Crystal, System, Method, Remark, Mean Br-Mg ICOHP (added Br bonded to 2 Mg) [eV], Mean Br-Mg bond order ICOBI (added Br bonded to 2 Mg)
"initially bare MgO(100), after replacing 2.8 O per nm² by 2 Br each", cell area 1.41 nm², r2SCAN+rVV10, "a rebuilt layer, which a real surface needn't reach; from a provisional projection", -1.30, 0.19